Calculated properties

hydroxyl-covered monoclinic HfO₂(1̄11) with OH densities of 2.3 nm⁻² (terminal) and 2.3 nm⁻² (bridging), surface Hf atom (bonded to 6 O, and to C of the adsorbate; 1.5 Å below the adsorbate-free surface's top heavy atom) beside intact adsorbed InMe3, θ = 0.76 nm⁻² | r2SCAN ΔSCF on r2SCAN+rVV10 geometries (remark: its lab check passed, but had no case like this; its calibration, in a metal, may not carry over; less sure for a transition metal in a compound) | core-level Hf 4f7/2 binding energy (from the vacuum level of the adsorbate-free surface, calibrated to one measured line): 21.29 eV
reaction Co(tmeda)(C2H5)Cl* → Co(tmeda)Cl* + C2H5* on Al/Co-terminated CoAl(110), tmeda: tetramethylethylenediamine | RPBE//rev-vdW-DF2 (remark: this method puts whole depositions too far uphill; the program warned about an electronic state) | reaction energy (each species adsorbed separately): -1.20 eV
non-crystalline InGaZnO₄, O atom (bonded to 1 In, 1 Ga and 2 Zn; 3.21 Å from the defect) at interstitial H (charge +1; as a hydroxyl; nearest metals Ga at 2.4 Å, Ga at 2.5 Å, Zn at 2.7 Å, Ga at 3.0 Å and Ga at 3.1 Å) | HSE06 on r2SCAN geometries (remark: such values missed their lab check; a learned potential made the glass) | quadrupole coupling C_Q of ¹⁷O: -3.09 MHz
uncharged aqueous species [Ca(OH)₂(H₂O)₆], distorted dodecahedral, singlet | ωB97M-V/SMD//B3LYP-D4 with no outer waters | Wiberg bond order from Ca to hydroxide: 0.06 | lowest Wiberg bond order from Ca to water: 0.04 | highest Wiberg bond order from Ca to water: 0.06
α-aluminum oxide, vacancy–N complex (v_{Al}–N_{O}), charge -3, spin 1/2, about C1 symmetry, nucleus: Al with 6 O at 1.91 to 1.92 Å, part of the defect, 3.71 Å from the atom with the most spin | r2SCAN on HSE06 geometries | quadrupole coupling eQVzz/h of ²⁷Al: 3.61 MHz | net spin on the atom (in its Voronoi cell): 0.000 electrons
alpha-quartz silicon dioxide (space group P3₂21), N–As complex (N_{O}–As_{Si}), charge -1, spin 1/2, about C1 symmetry, nucleus: O with 1 Si at 1.61 Å and 1 As at 1.80 Å, 1.8 Å from the atom with the most spin | DD-PBE0 on HSE06 geometries (remark: this charge is never the stable one) | isotropic ¹⁷O hyperfine coupling a: -51.8 MHz | axial ¹⁷O hyperfine coupling b (A∥ = a + 2b): -4.14 MHz | quadrupole coupling eQVzz/h of ¹⁷O: -7.35 MHz | net spin on the atom (in its Voronoi cell): 0.026 electrons
oxygen vacancy in 3:1:1 amorphous In-Ga-Zn oxide (In:Ga:Zn cation ratio), independent structural model 7 with 168 atoms | HISS + transition-state theory with r2SCAN prefactors (remark: a learned potential made the glass; not checked against measurements; corrected for the glass's own relaxation) | log10 of the defect's diffusivity in cm²/s (charge +2, at 100 °C): -16.2 | log10 of the defect's diffusivity in cm²/s (charge +2, at 200 °C): -13.0 | log10 of the defect's diffusivity in cm²/s (charge +2, at 300 °C): -10.9 | log10 of the defect's diffusivity in cm²/s (charge +2, at 400 °C): -9.4
α-arsenic tritelluride, Si at the As position (Si_{As}), 4i lattice site bonded to 6 Te, mean bond length 2.87 Å, formation energies referenced to the elements in their standard phases | rev-vdW-DF2 with HSE06 band edges (remark: not checked against measurements) | formation energy with Fermi level in mid gap: 0.38 eV | most stable charge with Fermi level in mid gap: 1 e
polar orthorhombic Hf₀.₅Zr₀.₅O₂ (space group 29) with cation-site Ca at 6.25% and compensating O vacancies on 3.12% of the O sublattice, (111) thin film under -2% epitaxial strain, equal biaxial, one Hf₁₅Zr₁₅Ca₂O₆₂ SQS supercell, single-domain, Cartesian 1 along the longest lattice vector of the polar cell, 3 along +P with fluorite as the zero of polarization | r2SCAN (remark: not checked against measurements) | piezoelectric constant e33: -1.54 C/m² | piezoelectric constant e31: -0.72 C/m² | piezoelectric constant e32: -1.87 C/m² | piezoelectric constant e15: -0.22 C/m² | piezoelectric constant e24: 0.63 C/m²
H interstitial near the Si(110) interface with SiO₂, 0.0 Å deep in the Si from interface 2, bonds to 1 O at charge +1 vs. 1 Si at charge -1 | HISS (remark: one site in one model; its depth differs with its charge; the same calculation in HSE06 missed its lab check) | transition level above valence band of Si (+1/-1): 1.14 eV
H-covered Si(001)-2×1, reaction AsH3(g) + H* → AsH2* + H2(g) (exchange with a surface group; the two bonds swap partners) at a surface Ge atom next to Si, 2.36 nm² cell | RPBE//r2SCAN+rVV10 (remark: not checked against measurements) | adsorption energy before reaction (negative if bound): 0.17 eV | reaction energy (from the separated reactants to the separated products): -0.27 eV | reaction energy (from the separated reactants to the adsorbed products, before desorption): -0.26 eV | desorption energy of the gaseous product: -0.01 eV
WSi₂ (tungsten disilicide) (space group I4/mmm), Al at the Si position (Al_{Si}) | r2SCAN | Bader charge of Al: 2.07 e | magnetic moment of Al: 0.0 μB | relaxation volume: 2.1 Å³ | shortest Al-Si distance: 2.57 Å | shortest Al-W distance: 2.63 Å